Simulation summary

## L1₂-ordered AgPt3, (311)-oriented surface, 5.9 Å thick film
DFT (r2SCAN) results
mean nearest-neighbor separation: 2.682 angstrom
slab thickness d between the centres of the outermost atoms: 4.893 angstrom
minimum nearest-neighbour distance: 2.603 angstrom

## tetragonal AuMoTi2 (space group P4/mmm), (110)-oriented surface, 4.5 Å thick film
DFT (r2SCAN) results
mean nearest-neighbor separation: 2.558 angstrom
slab thickness d between the centres of the outermost atoms: 2.134 angstrom
minimum nearest-neighbour distance: 2.500 angstrom

## monoclinic Tl5LaTe4 (space group C2/m), (010)-oriented surface, 9.2 Å thick film
DFT (r2SCAN) results
mean nearest-neighbor separation: 3.157 angstrom
slab thickness d between the centres of the outermost atoms: 8.048 angstrom
minimum nearest-neighbour distance: 3.009 angstrom

## tetragonal SnGa2In (space group P4/nmm), (100)-oriented surface, 7.4 Å thick film
DFT (PBEsol) results
mean nearest-neighbor separation: 2.958 angstrom
slab thickness d between the centres of the outermost atoms: 5.036 angstrom
minimum nearest-neighbour distance: 2.878 angstrom

## tetragonal CdPd2Ce2 (space group P4/mbm), (100)-oriented surface, 11.5 Å thick film
DFT (PBEsol) results
mean nearest-neighbor separation: 2.855 angstrom
slab thickness d between the centres of the outermost atoms: 10.08 angstrom
minimum nearest-neighbour distance: 2.817 angstrom

## MgSc2Pt2 (space group P4/mbm), (100) surface, 3.7 Å film
DFT (r2SCAN) results
mean nearest-neighbor separation: 2.569 angstrom
slab thickness d between the centres of the outermost atoms: 2.522 angstrom
minimum nearest-neighbour distance: 2.547 angstrom

## Ba2IrO4 (space group I4/mmm), (001) surface, 19.8 Å film
DFT (r2SCAN) results
mean nearest-neighbor separation: 2.226 angstrom
slab thickness d between the centres of the outermost atoms: 17.48 angstrom
minimum nearest-neighbour distance: 2.011 angstrom

## monoclinic Ag3O4 (space group P21/c), (010)-oriented surface, 4.6 Å thick film
DFT (r2SCAN) results
mean nearest-neighbor separation: 2.002 angstrom
slab thickness d between the centres of the outermost atoms: 3.030 angstrom
minimum nearest-neighbour distance: 1.991 angstrom

## tetragonal GaTi3C (space group P4/mbm), (100)-oriented surface, 8.7 Å thick film
DFT (r2SCAN) results
mean nearest-neighbor separation: 2.175 angstrom
slab thickness d between the centres of the outermost atoms: 7.933 angstrom
minimum nearest-neighbour distance: 1.942 angstrom

## tetragonal Fe4ZrSi2 (space group P42/mnm), (001)-oriented surface, 9.2 Å thick film
DFT (r2SCAN) results
mean nearest-neighbor separation: 2.425 angstrom
slab thickness d between the centres of the outermost atoms: 7.853 angstrom
minimum nearest-neighbour distance: 2.343 angstrom

## tetragonal Nb4TaCN4 (space group I4mm), (110)-oriented surface, 6.6 Å thick film
DFT (r2SCAN) results
mean nearest-neighbor separation: 2.121 angstrom
slab thickness d between the centres of the outermost atoms: 4.819 angstrom
minimum nearest-neighbour distance: 2.023 angstrom

## orthorhombic Cu2Sr3Ge3 (space group Cmcm), (010)-oriented surface, 11.4 Å thick film
DFT (r2SCAN) results
mean nearest-neighbor separation: 2.719 angstrom
slab thickness d between the centres of the outermost atoms: 10.59 angstrom
minimum nearest-neighbour distance: 2.406 angstrom

## tetragonal CuPt2Ti (space group P4/mmm), (110)-oriented surface, 6.8 Å thick film
DFT (r2SCAN) results
mean nearest-neighbor separation: 2.611 angstrom
slab thickness d between the centres of the outermost atoms: 4.646 angstrom
minimum nearest-neighbour distance: 2.560 angstrom

## CoPt2Ni (space group Pmm2), (110) surface, 4.3 Å film
DFT (r2SCAN) results
mean nearest-neighbor separation: 2.511 angstrom
slab thickness d between the centres of the outermost atoms: 2.243 angstrom
minimum nearest-neighbour distance: 2.461 angstrom

## orthorhombic Mg2RaS3 (space group Immm), (010)-oriented surface, 13.0 Å thick film
hybrid DFT (HSE06) results
mean nearest-neighbor separation: 2.605 angstrom
slab thickness d between the centres of the outermost atoms: 10.73 angstrom
minimum nearest-neighbour distance: 2.412 angstrom

## monoclinic Ag7Au3 (space group C2/m), (100)-oriented surface, 14.4 Å thick film
DFT (r2SCAN) results
mean nearest-neighbor separation: 2.843 angstrom
slab thickness d between the centres of the outermost atoms: 12.93 angstrom
minimum nearest-neighbour distance: 2.801 angstrom

## Ta2MnFe (space group Fm-3m), (110) surface, 4.3 Å film
DFT (r2SCAN) results
mean nearest-neighbor separation: 2.490 angstrom
slab thickness d between the centres of the outermost atoms: 2.224 angstrom
minimum nearest-neighbour distance: 2.447 angstrom

## trigonal AlGeO3 (space group P-31m), (10-10)-oriented surface, 4.2 Å thick film
hybrid DFT (HSE06) results
mean nearest-neighbor separation: 1.781 angstrom
slab thickness d between the centres of the outermost atoms: 2.966 angstrom
minimum nearest-neighbour distance: 1.759 angstrom

## monoclinic Zr2HfCa3N6 (space group C2/m), (100)-oriented surface, 21.1 Å thick film
hybrid DFT (HSE06) results
mean nearest-neighbor separation: 2.264 angstrom
slab thickness d between the centres of the outermost atoms: 19.08 angstrom
minimum nearest-neighbour distance: 2.089 angstrom

## rhombohedral Al4AgCo2Ir (space group R-3m), (11-20)-oriented surface, 8.4 Å thick film
DFT (r2SCAN) results
mean nearest-neighbor separation: 2.478 angstrom
slab thickness d between the centres of the outermost atoms: 6.758 angstrom
minimum nearest-neighbour distance: 2.375 angstrom

## orthorhombic ZnO (space group Pnma), (100)-oriented surface, 14.2 Å thick film
hybrid DFT (HSE06) results
mean nearest-neighbor separation: 1.920 angstrom
slab thickness d between the centres of the outermost atoms: 12.15 angstrom
minimum nearest-neighbour distance: 1.847 angstrom

## cubic AlV4Se8 (space group F-43m), (001)-oriented surface, 10.1 Å thick film
DFT (r2SCAN) results
mean nearest-neighbor separation: 2.411 angstrom
slab thickness d between the centres of the outermost atoms: 8.191 angstrom
minimum nearest-neighbour distance: 2.332 angstrom

## monoclinic LaN2 (space group C2/c), (010)-oriented surface, 4.1 Å thick film
DFT (r2SCAN) results
mean nearest-neighbor separation: 1.651 angstrom
slab thickness d between the centres of the outermost atoms: 2.685 angstrom
minimum nearest-neighbour distance: 1.285 angstrom

## Ga2SeS (space group R3m), sheet, 3 layers
r2SCAN+D3(BJ) results
mean nearest-neighbor separation: 2.393 angstrom
thickness between the outermost atoms: 20.46 angstrom
mean interlayer distance: 7.897 angstrom

## orthorhombic GaInSSe (space group Pmn21), (100)-oriented surface, 11.7 Å thick film
DFT (PBEsol) results
mean nearest-neighbor separation: 2.384 angstrom
slab thickness d between the centres of the outermost atoms: 10.25 angstrom
minimum nearest-neighbour distance: 2.188 angstrom

## Hf5N4 (space group R-3m), (10-11) surface, 11.0 Å film
DFT (r2SCAN) results
mean nearest-neighbor separation: 2.177 angstrom
slab thickness d between the centres of the outermost atoms: 10.71 angstrom
minimum nearest-neighbour distance: 2.012 angstrom

## cubic In2Ge (space group Fm-3m), (110)-oriented surface, 11.9 Å thick film
DFT (r2SCAN) results
mean nearest-neighbor separation: 2.892 angstrom
slab thickness d between the centres of the outermost atoms: 9.845 angstrom
minimum nearest-neighbour distance: 2.820 angstrom

## monoclinic BiSn3In (space group P21/m), (100)-oriented surface, 7.7 Å thick film
DFT (PBEsol) results
mean nearest-neighbor separation: 3.101 angstrom
slab thickness d between the centres of the outermost atoms: 6.610 angstrom
minimum nearest-neighbour distance: 3.033 angstrom

## monoclinic Sn3GeSSe7 (space group Cm), 2D sheet, 2 monolayers
HSE06+D3 results
mean nearest-neighbor separation: 2.600 angstrom
thickness between the outermost atoms: 9.581 angstrom
mean interlayer distance: 6.333 angstrom

## rhombohedral Sc3O (space group R-3c), (10-10)-oriented surface, 6.4 Å thick film
DFT (r2SCAN) results
mean nearest-neighbor separation: 2.117 angstrom
slab thickness d between the centres of the outermost atoms: 5.093 angstrom
minimum nearest-neighbour distance: 2.021 angstrom

## tetragonal ZnZr2Y (space group P4mm), (110)-oriented surface, 9.3 Å thick film
DFT (r2SCAN) results
mean nearest-neighbor separation: 2.923 angstrom
slab thickness d between the centres of the outermost atoms: 7.609 angstrom
minimum nearest-neighbour distance: 2.725 angstrom

## hexagonal Hf2CSi (space group P63/mmc), (11-20)-oriented surface, 8.1 Å thick film
DFT (r2SCAN) results
mean nearest-neighbor separation: 2.259 angstrom
slab thickness d between the centres of the outermost atoms: 6.514 angstrom
minimum nearest-neighbour distance: 2.127 angstrom